roquesite (CuInS2), under biaxial strain of -1.5% in the (001) plane by vdW-DF-cx (remark: doubtful: the gap is so narrow that the bands may be crossed or inverted) -> computed E_g^dir 0.120 eV; vs experimental value: unstrained CuInS2 (I-42d): band gap = 1.53 eV (bulk)
trigonal Ti2Sn2PtS10 [#164] by HSE06 (remark: doubtful: it includes the strain energy of another functional's geometry) -> formation energy per atom -0.82 eV atom⁻¹